Calculated properties

When cubic RuCoMnTa (#216) is calculated with DFT-r2SCAN, the real part ε1 of the complex permittivity for 633 nm light is 20 and the ε2 at 633 nm is 27.